Calculated properties

[scalar-relativistic r2SCAN] single gas-phase pair of neutral Cr and Cu atoms, state: lowest found, ratio: interaction energy / unscreened nuclear repulsion energy (remark: not checked against measurements): screening function at r = 2 Å = -0.000184, screening function at r = 2.2 Å = -0.000316
[r2SCAN on r2SCAN+rVV10 geometries] Si(100)-p(2×2) (clean, buckled dimers), Si atom (bonded to 4 I) of intact adsorbed SiI4, adsorbed at an areal density of 0.85/nm² (remark: at best metastable, as a reacted form is lower): ground-state Bader charge of Si = 1.67 e
[optB88-vdW//rev-vdW-DF2] CO adsorbed on Al/Sc-terminated Al3Sc(111), 1.16 nm² surface supercell (remark: not checked against measurements; the surface itself rearranges; at best metastable in rev-vdW-DF2; lies above a mixture of thinner and denser layers in rev-vdW-DF2): average E_ads at 11.2 adsorbates/nm², negative for exothermic adsorption = -0.79 eV
[HSE06 on r2SCAN geometries] Si3Ge:Te (P-4m2, 4.17% of Si sites, [Te] = 1.5×10²¹ cm⁻³), ordered alloy, periodic array of neutral dopants, site beside 2 Si and 2 Ge, at the undoped r2SCAN lattice, site symmetry mm2, no spin-orbit coupling (remark: not checked against measurements; another form is close in energy, and other methods may prefer it): energy of the conduction valley at 0.33 of the way from Γ to Z relative to the band edge (undoped host) = 0.180 eV, change on doping in the energy of the conduction valley at 0.33 of the way from Γ to Z relative to the band edge = -0.194 eV
[PBEsol (partly with r2SCAN force constants) + T-matrix] aluminium arsenide, As vacancy, net charge +1 e (remark: not checked against measurements; the defect's scattering is probably a little low; a weak resonance can come from the cell's size; a lower structure may have been missed; this charge state may not be the stable one; rough, as an atom is too loosely held to be harmonic): phonon frequency at the scattering resonance = 1.0 THz
[BEEF-vdW on rescaled rev-vdW-DF2 geometries] subsurface Cl_i beneath Al/Ni-terminated NiAl(110), Cl coverage of 1.4 atoms/nm², most favorable site 2.15 to 4.3 Å beneath the surface (remark: the same calculation in rev-vdW-DF2 missed its lab check on pure metals): ΔE_abs(Cl) vs. HCl(g) − ½ H2(g) (< 0 exothermic) = 5.83 eV, energy relative to the Cl adatom = 6.76 eV
[r2SCAN+rVV10] methylated amorphous SiO2 (a model of SiOCH), with 2.8 Si-CH3 and 1.4 OH per nm², carrying the product of O-H* + Ru(EtCp)2 → O-Ru(EtCp)* + EtCpH, reaction Ru(EtCp)* + H2 → RuH* + EtCpH, 1.45 nm² surface unit cell (remark: one patch of a glass that a learned potential made; the precursor's own reaction is doubtful; the slab may have a lower form): Ru–H bond length of the newly formed bond in the product = 1.57 Å
[LAK] ZrGe2 (space group Cmcm), r2SCAN structure, axes c < a < b: average carrier speed at the Fermi level = 6.59 ×10⁵ m/s
[HSE] indium gallium zinc oxide (space group No. 10), Au substitutional on Ga, Ga/Zn row ordering, q = +1, S = 1/2, near-Cs symmetry: total spin population on the Au atoms = 0.24 electrons, total spin population on the Ga atoms = -0.01 electrons, total spin population on the In atoms = 0.00 electrons, total spin population on the O atoms = 0.74 electrons, total spin population on the Zn atoms = 0.03 electrons
[r²SCAN] a-In-Ga-O (cation ratio In:Ga = 3:1), In atom (bonded to 6 O at 2.06 to 2.55 Å), defect-free, melt-quenched sample 3 (remark: such values missed their lab check, which had only other elements; a learned potential made the glass): ¹¹⁵In quadrupole coupling C_Q (eQV_zz/h) = -325 MHz, asymmetry parameter η of the electric field gradient tensor = 0.52
[r²SCAN] added Si atom in a-Ti35Al15N50, geometry-optimized from the largest cavities, site average (remark: this method missed its lab check; a learned potential made the glass; single hops understate the barrier to diffusion): energy barrier of the most facile single hop = 1.67 eV, E_sol(TS) of the lowest-barrier hop, ref. bulk Si = 2.41 eV
[r2SCAN+rVV10] rearranged form of fluorinated β-Ga2O3(010), with terminal F and bridging F, after replacing 2.2 O per nm² by 2 F each, surface unit cell of 1.37 nm² (remark: a rebuilt layer, which a real surface needn't reach): nbb,broken per simulation cell = 2
[r2SCAN on r2SCAN+rVV10 geometries] amorphous TiO2, reaction Ti-O + NH3 → Ti-NH2 + H-O of one molecule with one Ti-O bond, at one 1.92 Å bond picked as typical, with the attacked Ti bonded to 6 O, and the leaving O to 3 Ti at angles of 97° and 155° to the bond (remark: not checked against measurements; a learned potential made the glass; other bonds change too; the search is unsure in glasses with a metal): pre-reaction complex (PRC) formation energy from the free gas molecule and the empty glass host = 1.90 eV
[r2SCAN + T-matrix and Boltzmann transport] rutile tin(IV) oxide (space group No. 136), Zr substitutional on Sn, with 1 × 10²⁰ cm⁻³ of charge-neutral defects (remark: this method missed its lab check): in-plane (⊥ c) lattice thermal conductivity at 300 K = 37.8 W/m-K, κph(300 K) along c = 55.5 W/m-K
[r2SCAN+rVV10] M-phase (P21/c) HfO2 (111) film with 5 layers of metal ions and vacuum on both sides, with 1 × (3 O → 2 N) substitution on each surface per 49 Å² cell (remark: not checked against measurements): percentage change from bulk in the separation of cation layers 1 and 2 (labelled from the surface inwards, mean of upper and lower faces) = -2.6 %, percentage change from bulk in the separation of cation layers 2 and 3 (labelled from the surface inwards, mean of upper and lower faces) = 0.1 %
[r2SCAN+rVV10//rev-vdW-DF2] AlH(CH3)I* fragmentation step giving AlHI* + CH3* on a θ-CuAl2(001) slab terminated by Al (remark: the same calculation in rev-vdW-DF2 missed its lab check): forward barrier Ea,fwd, referenced to the adsorbed reactant = 0.54 eV, TS energy vs. gas-phase reactant = -1.52 eV
[PBEsol + Landauer transport] Mg at the Σ7 (21-30)[0001] symmetric tilt grain boundary in hcp Ru, substituting for Ru, 3.28 solute atoms per nm² (remark: the same calculation in r2SCAN missed its lab check on pure metals' clean boundaries; may not be converged): increase in resistance-area product over the clean boundary = 0.259 fΩ m², resistance-area product = 0.839 fΩ m², mean reflection coefficient for electrons = 55.0 %, Landauer conductance divided by cross-sectional area = 0.6557 ×10¹⁵ S/m²
[GGA-PBEsol] α-Al2O3(0001) (hydroxylated, bridging OH: 15.3 nm⁻²), band of the antisymmetric Si-C stretch of CH3 bonded to Si (mixed with the rock of CH3 bonded to Si; 2 modes per cell) at the reacting site after the step O-H* + SiMe3Cl → O-SiMe3* + HCl, 1.4 nm² supercell (remark: the product may have lower forms): average interatomic distance in the bonds that stretch = 1.884 Å
[r2SCAN+rVV10] tetragonal polymorph of HfO2 (P42/nmc) with 6.25% of its cation sites taken by La and 6.25% by Ta, εxx = εyy = 0% referred to the polar phase's (001) plane, this phase's own lowest-energy orientation, one SQS realization, Hf28La2Ta2O64 (remark: the tetragonal cell is distorted, and is tetragonal only on average): mean Born dynamical charge of La = 4.26 e, mean Born dynamical charge of Hf = 5.22 e, mean Born dynamical charge of Ta = 6.18 e, mean Born dynamical charge of O = -2.61 e
[transition-state theory on HSE06-D3(BJ)//r2SCAN+rVV10] hydroxylated monoclinic ZrO2(-111), with 4.5 bridging OH per nm², reaction [C4H8O]H* + HfCl4 → [C4H8O]HfCl3* + HCl at a full inhibitor layer of butanal (bound by butanal + H* → C4H9O*; 3.0 per nm²), less one molecule per cell,, 1.33 nm² cell, gas at 10 Pa (remark: not checked against measurements; an unconfirmed saddle; with estimated vibrations): log10 of the forward rate constant from the adsorbed state (s⁻¹) at 250 °C = -12.7
[CCSD(T)//ωB97X-D3(BJ)] gas-phase ion-pair formation e⁻ + SiMe2(NC4H8) → SiMe(NC4H8)⁺ + CH3⁻ + e⁻, ligand: pyrrolidino (remark: not checked against measurements): reaction threshold energy from thermochemistry at 0 K = 9.42 eV
[harmonic transition-state theory on RPBE//rev-vdW-DF2] surface reaction CFO_ads → CO_ads + F_ads on single-crystal Ir(111): log10(kf/s⁻¹) at 200 °C = 11.6, log10(kf/s⁻¹) at 300 °C = 11.9, log10(kf/s⁻¹) at 400 °C = 12.1, log₁₀(k_−1/s⁻¹), reverse step, per site with θ = 1 for each reacting adsorbate, T = 300 °C = 3.4
[rev-vdW-DF2] BF3 on a distorted clean cubic TaN(100) surface, molecularly adsorbed at 0.65 per nm² (remark: the same calculation in r2SCAN+rVV10 missed its lab check; the thin slab distorts; the surface is metastable, as it has a lower form): binding energy to the surface (negative if bound) = -1.91 eV
[r2SCAN+rVV10] Ge(100)-(2×1):OH,H with one OH and one H per dimer and the OH groups aligned along one side of the row, reaction O-H* + SiH3(NiPr2) → O-SiH3* + HNiPr2 (first ligand exchange), surface cell area 1.28 nm²: zero-point vibrational contribution to the activation energy out of the adsorbed precursor state = 0.02 eV, difference in zero-point energy between the transition state and the separated reactants = 0.04 eV, zero-point energy correction to the adsorption energy before reaction = 0.02 eV, zero-point energy correction to the reaction energy from the separated reactants to the separated products = 0.04 eV
[HISS] aluminium nitride, Ge substitutional on N, total magnetic moment 0 μB for q = +5 and 1 μB for q = +4 (remark: one charge is never the lowest (negative U); an unsure charge correction; the carrier changes its orbital on the way; one vibration describes it poorly; such barriers missed their lab check, and real ones can be far lower): Marcus barrier for conduction-band electron capture by the +5 charge state = 1.13 eV, classical hole trapping barrier from configuration-coordinate potential energy curves, defect charge +4 before capture = 0.00 eV, hole capture barrier from Marcus theory (initial charge state +4) = 0.00 eV
[LAK ΔSCF on r2SCAN geometries] amorphous In-Ga-Zn-O (In:Ga:Zn = 1:2:1), O atom (of a hydroxyl; neighbours In at 2.06 Å (which has 6 O), In at 2.17 Å (6 O); H at 0.985 Å; 0.98 Å from the defect) at interstitial H (charge -1; as a hydroxyl; nearest metals In at 2.5 Å, In at 2.6 Å, In at 2.6 Å, Ga at 2.9 Å and In at 3.0 Å) (remark: a learned potential made the glass; it may ionize in a larger cell; metals trap two of the electrons, and in HSE06 such forms are almost never as stable as charge +1; includes a lasting rearrangement of the glass; without the cell's charged background, about 0.2 eV higher per unit of positive charge): ΔEB(O 1s) with respect to the pristine-film O average = 0.70 eV
[r2SCAN+rVV10] bare copper(111), reaction Ru(tmm)(CO)3 → Ru(tmm)(CO)2* + CO* (Ru(tmm)(CO)3 = tricarbonyl(trimethylenemethane)ruthenium) at a full inhibitor layer of pyridine (bound by pyridine → C5H4N* + ½ H2; 4.7 per nm²), 1.48 nm² surface unit cell (remark: not checked against measurements; a surface atom is drawn up, over an unknown barrier): reaction energy with the products still adsorbed, referenced to the separated reactants = 1.76 eV
[transition-state theory on HSE06-D3(BJ)//r2SCAN+rVV10] β-Si3N4(0001) substrate with reactive-site densities of 6.0 NH2/nm² and 6.0 NH/nm², reaction N-Hf(NH2)2(NEtMe)* + NH3 → N-Hf(NH2)3* + HNEtMe (co-reactant's ligand exchange; following N-H* + Hf(NEtMe)4 → N-Hf(NEtMe)3* + HNEtMe and then N-Hf(NEtMe)3* + NH3 → N-Hf(NH2)(NEtMe)2* + HNEtMe and then N-Hf(NH2)(NEtMe)2* + NH3 → N-Hf(NH2)2(NEtMe)* + HNEtMe; the grafted Hf is bonded to one NH and one NH2 of the surface), surface cell area 1.50 nm² (remark: r2SCAN+rVV10 missed its lab check on barriers): base-10 logarithm of the rate constant (s⁻¹) at 300 °C, with the adsorbed state as the initial state = 6.4, base-10 logarithm of the rate constant (s⁻¹) at 400 °C, with the adsorbed state as the initial state = 7.3
[HISS] gallium monoarsenide, Ru substitutional on Ga, total magnetic moment 1 μB for q = 0 and 2 μB for q = -1 (remark: the spin is unsure; from an extrapolated curve; such barriers missed their lab check, and real ones can be far lower): classical electron trapping barrier from configuration-coordinate potential energy curves, defect charge 0 before capture = 0.27 eV, classical hole trapping barrier from configuration-coordinate potential energy curves, defect charge -1 before capture = 1.03 eV
[B3LYP-D4/C-PCM] third transition state for Si–N bond breaking in silicon nitride wet etching by aqueous OH⁻ (cluster model Si(NH2)2(OH)-NHSiH3), 3 further explicit waters, etchant at 1 mol/L, associative path; at this point: Si-N breaks: Si-N bond distance (bond to the leaving group) = 2.461 Å, abs(ν_imag) = 140 cm⁻¹
[r2SCAN + defect scattering theory] columbium (space group No. 229), La at a substitutional site: residual resistivity per atomic percent in the dilute limit = 4.66 μΩ cm per at.%
[scalar-relativistic r2SCAN] single gas-phase pair of neutral Co and Sb atoms, for the lowest-energy unrestricted determinant found (remark: spin-contaminated, so the true ground state's may differ): net unpaired electron count at an internuclear distance of 1.8 Å = 2, net unpaired electron count at an internuclear distance of 2 Å = 2